tetragonal LuPt<sub>2</sub>Si<sub>2</sub> (space group P4/nmm)
functional: DFT (r2SCAN)
electric field gradient V<sub>zz</sub> at Lu: 8.03 ×10²¹ V/m²
Lu quadrupolar asymmetry parameter η<sub>Q</sub>: 0.00
modulus of the lutetium nuclear quadrupole coupling e²Qq/h: 678 MHz
highest-frequency Lu NQR line: 145 MHz

orthorhombic Sc<sub>2</sub>ZrN (space group Immm)
functional: DFT (r2SCAN)
electric field gradient V<sub>zz</sub> at Sc: 2.33 ×10²¹ V/m²
Sc quadrupolar asymmetry parameter η<sub>Q</sub>: 0.96
modulus of the scandium nuclear quadrupole coupling e²Qq/h: 12.4 MHz
highest-frequency Sc NQR line: 2.39 MHz
electric field gradient V<sub>zz</sub> at Zr: -15.6 ×10²¹ V/m²
Zr quadrupolar asymmetry parameter η<sub>Q</sub>: 0.10

orthorhombic Mg<sub>2</sub>Pd<sub>5</sub>Sb (space group Pbam)
functional: DFT (r2SCAN)
electric field gradient V<sub>zz</sub> at Mg: 0.48 ×10²¹ V/m²
Mg quadrupolar asymmetry parameter η<sub>Q</sub>: 0.87
modulus of the magnesium nuclear quadrupole coupling e²Qq/h: 2.33 MHz
highest-frequency Mg NQR line: 0.628 MHz
electric field gradient V<sub>zz</sub> at Sb: 5.33 ×10²¹ V/m²
Sb quadrupolar asymmetry parameter η<sub>Q</sub>: 0.02

NaPuTeSe (space group R3m)
functional: r2SCAN+rVV10
electric field gradient V<sub>zz</sub> at Se: -1.11 ×10²¹ V/m²
Se quadrupolar asymmetry parameter η<sub>Q</sub>: 0.66

tetragonal MgTi<sub>2</sub>Ir<sub>3</sub> (space group P4/mmm)
functional: DFT (r2SCAN)
electric field gradient V<sub>zz</sub> at Mg: -0.20 ×10²¹ V/m²
Mg quadrupolar asymmetry parameter η<sub>Q</sub>: 0.00
modulus of the magnesium nuclear quadrupole coupling e²Qq/h: 0.980 MHz
highest-frequency Mg NQR line: 0.294 MHz
electric field gradient V<sub>zz</sub> at Ti: 0.46 ×10²¹ V/m²
Ti quadrupolar asymmetry parameter η<sub>Q</sub>: 0.00

1:2 ordered perovskite Ba<sub>3</sub>MgNb<sub>2</sub>O<sub>9</sub>
functional: DFT (r2SCAN)
electric field gradient V<sub>zz</sub> at Mg: -0.111 ×10²¹ V/m²
Mg quadrupolar asymmetry parameter η<sub>Q</sub>: 0.00
modulus of the magnesium nuclear quadrupole coupling e²Qq/h: 0.533 MHz
highest-frequency Mg NQR line: 0.160 MHz
electric field gradient V<sub>zz</sub> at Nb: 0.91 ×10²¹ V/m²
Nb quadrupolar asymmetry parameter η<sub>Q</sub>: 0.00

orthorhombic TiWSi (space group Pnma)
functional: DFT (r2SCAN)
electric field gradient V<sub>zz</sub> at Ti: 2.13 ×10²¹ V/m²
Ti quadrupolar asymmetry parameter η<sub>Q</sub>: 0.29
modulus of the titanium nuclear quadrupole coupling e²Qq/h: 12.7 MHz
highest-frequency Ti NQR line: 2.71 MHz
electric field gradient V<sub>zz</sub> at W: -18.6 ×10²¹ V/m²
W quadrupolar asymmetry parameter η<sub>Q</sub>: 0.29

tetragonal LaPdGe<sub>3</sub> (space group I4mm)
functional: DFT (r2SCAN)
electric field gradient V<sub>zz</sub> at La: -0.08 ×10²¹ V/m²
La quadrupolar asymmetry parameter η<sub>Q</sub>: 0.00
modulus of the lanthanum nuclear quadrupole coupling e²Qq/h: 0.393 MHz
highest-frequency La NQR line: 0.084 MHz
electric field gradient V<sub>zz</sub> at Pd: -1.84 ×10²¹ V/m²
Pd quadrupolar asymmetry parameter η<sub>Q</sub>: 0.00

Mn3Fe2Ge3O12 (space group Ia-3d)
functional: r2SCAN+U
electric field gradient V<sub>zz</sub> at Mn: -2.57 ×10²¹ V/m²
Mn quadrupolar asymmetry parameter η<sub>Q</sub>: 0.38
modulus of the manganese nuclear quadrupole coupling e²Qq/h: 20.5 MHz
highest-frequency Mn NQR line: 5.98 MHz
electric field gradient V<sub>zz</sub> at Fe: -0.02 ×10²¹ V/m²
Fe quadrupolar asymmetry parameter η<sub>Q</sub>: 0.00

cubic Ra<sub>2</sub>GdUO<sub>6</sub> (space group Fm-3m)
functional: r2SCAN+U
electric field gradient V<sub>zz</sub> at Ra: 0.00 ×10²¹ V/m²
electric field gradient V<sub>zz</sub> at Gd: 0.00 ×10²¹ V/m²
electric field gradient V<sub>zz</sub> at U: 0.00 ×10²¹ V/m²
electric field gradient V<sub>zz</sub> at O: -1.43 ×10²¹ V/m²
O quadrupolar asymmetry parameter η<sub>Q</sub>: 0.00
modulus of the oxygen nuclear quadrupole coupling e²Qq/h: 0.888 MHz

monoclinic Y<sub>2</sub>Pd<sub>2</sub>Sn (space group C2/c)
functional: DFT (r2SCAN)
electric field gradient V<sub>zz</sub> at Sn: -1.26 ×10²¹ V/m²
Sn quadrupolar asymmetry parameter η<sub>Q</sub>: 0.88

wadeite-type Rb<sub>2</sub>SnSi<sub>3</sub>O<sub>9</sub>
functional: DFT (r2SCAN)
electric field gradient V<sub>zz</sub> at Rb: 6.98 ×10²¹ V/m²
Rb quadrupolar asymmetry parameter η<sub>Q</sub>: 0.00
modulus of the rubidium nuclear quadrupole coupling e²Qq/h: 22.5 MHz
highest-frequency Rb NQR line: 11.3 MHz
electric field gradient V<sub>zz</sub> at Sn: -2.22 ×10²¹ V/m²
Sn quadrupolar asymmetry parameter η<sub>Q</sub>: 0.00

Sr4LaSe5 (space group I4/mmm)
functional: r2SCAN+rVV10
electric field gradient V<sub>zz</sub> at La: -1.55 ×10²¹ V/m²
La quadrupolar asymmetry parameter η<sub>Q</sub>: 0.00
modulus of the lanthanum nuclear quadrupole coupling e²Qq/h: 7.71 MHz
highest-frequency La NQR line: 1.65 MHz

RbK3Cd2H8 (space group P-3m1)
functional: DFT (r2SCAN)
electric field gradient V<sub>zz</sub> at Rb: -7.56 ×10²¹ V/m²
Rb quadrupolar asymmetry parameter η<sub>Q</sub>: 0.00
modulus of the rubidium nuclear quadrupole coupling e²Qq/h: 24.4 MHz
highest-frequency Rb NQR line: 12.2 MHz
electric field gradient V<sub>zz</sub> at Cd: -1.90 ×10²¹ V/m²
Cd quadrupolar asymmetry parameter η<sub>Q</sub>: 0.00

monoclinic Ba<sub>2</sub>Ti<sub>6</sub>O<sub>11</sub>N<sub>2</sub> (space group C2/m)
functional: DFT (r2SCAN)
electric field gradient V<sub>zz</sub> at Ba: 15.7 ×10²¹ V/m²
Ba quadrupolar asymmetry parameter η<sub>Q</sub>: 0.50
modulus of the barium nuclear quadrupole coupling e²Qq/h: 89.7 MHz
highest-frequency Ba NQR line: 46.7 MHz
electric field gradient V<sub>zz</sub> at N: 1.21 ×10²¹ V/m²
N quadrupolar asymmetry parameter η<sub>Q</sub>: 0.81

tetragonal Y<sub>2</sub>FeIn (space group P4/mmm)
functional: DFT (r2SCAN)
electric field gradient V<sub>zz</sub> at Y: 0.96 ×10²¹ V/m²
Y quadrupolar asymmetry parameter η<sub>Q</sub>: 0.00
electric field gradient V<sub>zz</sub> at Fe: -6.21 ×10²¹ V/m²
Fe quadrupolar asymmetry parameter η<sub>Q</sub>: 0.00
electric field gradient V<sub>zz</sub> at In: -10.3 ×10²¹ V/m²
In quadrupolar asymmetry parameter η<sub>Q</sub>: 0.00